Compound & System & Method & Remark & Result \\
\hline
the reaction cyclo[CH(SiH3)CHCHCHCH]* → cyclo[CH(SiH2)CHCHCHCH]* + H* on Si-terminated Mo5Si3(110) & - & RPBE//rev-vdW-DF2 & it probably has a faster way to split; no saddle was found on the path & ΔE$_{max}$ of the proposed path vs. adsorbed reactant 0.18 eV; peak energy of the proposed reaction pathway with respect to the gaseous reactant -0.21 eV \\
the reaction Mo((CH3)3CN)(N(CH3)2)* → Mo(N(CH3)2)* + (CH3)3CN* on Mo/Si-terminated tetragonal MoSi2(110) & - & optB88-vdW//rev-vdW-DF2 & the same calculation in rev-vdW-DF2 missed its lab check; no saddle, and the path may rise further & ΔE$_{max}$ of the proposed path vs. adsorbed reactant 0.98 eV \\
the reaction Al(CH3)3* → Al(CH3)2* + CH3* on Al/Ir-terminated IrAl(110) precovered with 2.9 CH2CHCH2 per nm² & 1.02 nm² cell & RPBE//rev-vdW-DF2 & a bond is so stretched that an adsorbate may be little more than its pieces; an adsorbed state may be short-lived; it may split as it lands; no saddle, as the path falls straight to the products & ΔE$_{max}$ of the proposed path vs. adsorbed reactant 0.10 eV \\
adsorbed Al(C$_2$H$_5$)$_2$I splitting into adsorbed Al(C$_2$H$_5$)I and C$_2$H$_5$ on θ-CuAl$_2$(101) (Al/Cu-terminated) & - & RPBE//rev-vdW-DF2 & a bond is so stretched that an adsorbate may be little more than its pieces; the barrier may be far too high, as the path may not begin at the reactant's lowest pose; no saddle was found on the path & ΔE$_{max}$ of the proposed path vs. adsorbed reactant 0.44 eV \\